Computed values

K₂AgSbO₄ (space group P4/mmm) | DFT-r2SCAN | volumetric mass density: 4.85 g cm⁻³ | E_compound − E_competing phases: 76 meV atom⁻¹ | cohesive energy: 3.67 eV/atom